Within TM, the point defect Ga_Sn (site 3 of 3) in orthorhombic Pb5Sn3S4Se4 [Pmm2] (substituted fraction x = 1/6) (remark: doubtful: it includes the strain energy of another functional's geometry) is found to have a ΔE_sub of 0.60 eV.
Within r2SCAN+rVV10, Cd substituting for Co (site 1 of 2) in YCo3O6 [C2/m] (1 in 9) (remark: doubtful) is found to have a ΔE_sub of 4.63 eV.
Within AM05, the point defect Ga_Sn (site 4 of 4) in triclinic SrMg2Sn4 [P-1] (substituted fraction x = 1/16) is found to have a ΔE_sub of -0.06 eV.
Within SOGGA, As substituting for N (site 4 of 4) in VW4CN4 [P3m1] (1 in 16) (remark: doubtful: it includes the strain energy of another functional's geometry) is found to have a ΔE_sub of 3.97 eV.
The point defect Fe_Pt (next to 2 Mo, 6 Ni and 4 Pt) in orthorhombic MoPt6Ni5 [Cmmm] (substituted fraction x = 1/18) was studied in BEEF-vdW (remark: doubtful: it includes the strain energy of another functional's geometry), where its ΔE_sub equals 0.04 eV.
Within DFT-LDA, the point defect P_S (site 1 of 4) in monoclinic Ga8TeSe3S4 [Pm] (substituted fraction x = 1/8) (remark: doubtful: it includes the strain energy of another functional's geometry) is found to have a ΔE_sub of 1.64 eV.
Within TM, the point defect Mo_Ti in cubic SrTiO3 (substituted fraction x = 1/8) is found to have a ΔE_sub of 4.16 eV.
Within DFT (PBEsol), Cd substituting for Mg in MgRhPdZn [F-43m] (1 in 8) is found to have a ΔE_sub of 0.94 eV.
Within HSE06 hybrid DFT, the point defect Ag_Mg in orthorhombic CaMg2Ir [Cmcm] (substituted fraction x = 1/16) is found to have a ΔE_sub of 0.66 eV.
Within optPBE-vdW, the point defect Ni_Au (site 1 of 2) in tetragonal Au3Ag12Cu [P4/mmm] (substituted fraction x = 1/6) (remark: doubtful: it includes the strain energy of another functional's geometry) is found to have a ΔE_sub of 0.96 eV.
The point defect Bi_Te (next to 4 Ge and 2 Sn) in monoclinic Sn3Ge3Se4Te2 [Cm] (substituted fraction x = 1/6) was studied in r2SCAN meta-GGA (remark: doubtful), where its ΔE_sub equals 1.07 eV.
As substituting for S in InGaSSe [C2/m] (1 in 6) was studied in GAM (remark: doubtful: it includes the strain energy of another functional's geometry), where its ΔE_sub equals 1.69 eV.
Within DFT (PBEsol), the point defect Re_Ta in cubic TaC (substituted fraction x = 1/16) (remark: doubtful) is found to have a ΔE_sub of 2.77 eV.
The point defect Pb_Ir in rutile-type IrO2 (substituted fraction x = 1/8) was studied in OFR2 (remark: doubtful: it includes the strain energy of another functional's geometry), where its ΔE_sub equals 0.72 eV.
Within r2SCAN meta-GGA, Pd substituting for Ti in beta-Al2TiO5 [Cmcm] (1 in 6) is found to have a ΔE_sub of 9.69 eV.
The point defect Pb_Sn in cubic Nb6IrSn [Pm-3] (substituted fraction x = 1/4) was studied in mBEEF (remark: doubtful: it includes the strain energy of another functional's geometry), where its ΔE_sub equals 1.13 eV.
Within HSE06 hybrid DFT, S substituting for P in BaPd2P4 [I4/mmm] (1 in 16) is found to have a ΔE_sub of 0.53 eV.
Ni substituting for Bi in Bi2CuO4 [P4/ncc] (1 in 8) was studied in r2SCAN meta-GGA (remark: not the ground state; doubtful), where its ΔE_sub equals 1.77 eV.
The point defect Te_Sb in rhombohedral In5NAs3Sb [R3m] (substituted fraction x = 1/4) was studied in HSE06 hybrid DFT, where its ΔE_sub equals -0.63 eV.
Within r2SCAN meta-GGA, the point defect Ga_Zn in stannite CuZn2InS4 [I-42m] (substituted fraction x = 1/8) is found to have a ΔE_sub of 1.63 eV.
The point defect Zr_Cu in orthorhombic La2Cu2O5 [Pbam] (substituted fraction x = 1/8) was studied in r2SCAN meta-GGA (remark: doubtful), where its ΔE_sub equals -6.22 eV.
Within r2SCAN+D3(BJ), the point defect Ge_In in wolframite-type InVO4 [P2/c] (substituted fraction x = 1/4) is found to have a ΔE_sub of 0.88 eV.
Within PET-OMat-S (machine-learned potential), the point defect Mn_Ti (3-fold site) in trigonal WTiC2 [P31m] (substituted fraction x = 1/9) is found to have a ΔE_sub of 1.14 eV.
Within DFT (PBEsol), the point defect Lu_Sc in AlB2-type ScB2 [P6/mmm] (substituted fraction x = 1/18) is found to have a ΔE_sub of 0.53 eV.